According to r²SCAN, Cs2F6Pu (space group P-3m1) has a cell volume per atom of 21 A^3/atom.